{"formula": "W_Ga with added H near the a-HfO2/a-InGa3Zn2O8 interface", "case": "in the amorphous InGa3Zn2O8, 5.8 Å away from interface 1", "xc": "HSE06", "remark": "one site in one model; includes a wider rearrangement of the stack; not checked against measurements", "binding energy (positive if bound) relative to interstitial H 4.9 Å into the amorphous InGa3Zn2O8 (Fermi level at the VBM of amorphous InGa3Zn2O8) [eV]": -0.39, "binding energy (positive if bound) relative to interstitial H 4.9 Å into the amorphous InGa3Zn2O8 (Fermi level at mid-gap of amorphous InGa3Zn2O8) [eV]": -0.39, "binding energy (positive if bound) relative to interstitial H 4.9 Å into the amorphous InGa3Zn2O8 (Fermi level at the CBM of amorphous InGa3Zn2O8) [eV]": -0.19}